r2SCAN gives monoclinic CsCrH₄ (space group C2/m, no. 12) a total magnetic moment per atom of 0.00 μ_B/atom.